Simulation summary

Crystal & Symmetry & Functional & Formation enthalpy [eV per atom] \\
\hline
Eu2ZnCoO2Se2 & P3m1 & r²SCAN & -1.93 \\
BaAl2Te4 & I422 & r2SCAN+rVV10 & -1.05 \\
TiRuB & Pbam & r²SCAN & -0.84 \\
Na6CrCl8 & I4/mmm & r2SCAN+U & -1.94 \\
LiZnPSe4 & I-4 & r2SCAN+rVV10 & -0.60 \\
ScMnP & Pnma & r²SCAN & -1.10 \\
Zr2RhAs & P21/m & r²SCAN & -1.04 \\
Cs3Tb2TmS6 & C2/m & r2SCAN+rVV10 & -2.17 \\
MoIr2 & Cmcm & r²SCAN & -0.35 \\
Ag2PdAuBr6 & P1 & r2SCAN+rVV10 & -0.30 \\
YCo2Ga & Pmma & r²SCAN & -0.34 \\
CoH10As4O16 & P-1 & r2SCAN+U+rVV10 & -1.23 \\
LuSeF & Pnma & r²SCAN & -3.12 \\
Mo6PCl17 & Imm2 & r2SCAN+U+rVV10 & -1.04 \\
HfCoPdZn & F-43m & r²SCAN & -0.46 \\
TaTeCl9 & P-1 & r2SCAN+rVV10 & -1.27 \\
YScMg4 & C2/m & r²SCAN & -0.04 \\
RbUTe2Cl & P21/m & r2SCAN+rVV10 & -1.46 \\
Na4Ni5(PO4)2(P2O7)2 & P21/c & r2SCAN+U & -2.23 \\
CsZnCrTe3 & P21/m & r2SCAN+rVV10 & -0.72 \\
Sr2PbCl6 & P42/mnm & r2SCAN+rVV10 & -2.36 \\
C8H18BrNO2SZn & P-1 & r2SCAN+rVV10 & -0.31 \\
Ti3Nb2 & I4/mmm & r²SCAN & 0.08 \\
Cs2ZrBr4F2 & C2/m & r2SCAN+rVV10 & -2.50 \\
RbCdAlF6 & Imma & r²SCAN & -3.26 \\
Rb2SrPaS4 & P2/m & r2SCAN+rVV10 & -1.95 \\
CsZnPO4 (cesium zinc phosphate) & Pna21 & r²SCAN & -2.31 \\
Nb2MoRu5B2 & P4/mbm & r²SCAN & -0.42 \\
Sr2ZnNbO6 & R-3 & r²SCAN & -2.66 \\
CsRe(H3PO4)(HPO4)2 & P-1 & r²SCAN & -1.84 \\
heidornite (Na2Ca3B5O8(SO4)2(OH)2Cl) & - & r²SCAN & -2.42 \\
Cs5SbSe4Br2 & Amm2 & r2SCAN+rVV10 & -1.34 \\